[r2SCAN] LuTiO3 (R3c): net moment = 0.00 μB/atom
[r2SCAN] RbCr2F6 (C2) (remark: the magnetic order is undecided): net moment = 0.00 μB/atom
[r²SCAN+D4] MoTe2 (P3m1): net moment = 0.00 μB/atom
[PBEsol] BaMg2Cd2Te5 (P-4m2): net moment = 0.00 μB/atom
[optB86b-vdW] P2OSI6 (P1): net moment = 0.00 μB/atom
[PBE0] Ba2BeWO6 (R3m): net moment = 0.00 μB/atom
[r2SCAN] Cs2RbNiO3 (Amm2): net moment = 0.00 μB/atom
[r²SCAN+rVV10] CdGa2SiAs4 (I-42m): net moment = 0.00 μB/atom
[r2SCAN] LaPd4Sb12 (Im-3): net moment = 0.00 μB/atom
[r2SCAN] LiYCoN2 (P21/c): net moment = 0.00 μB/atom
[HSE06] rhombohedral LaGaO3 (R-3c): net moment = 0.00 μB/atom
[r²SCAN+D4] C4H2S4 (P1): net moment = 0.00 μB/atom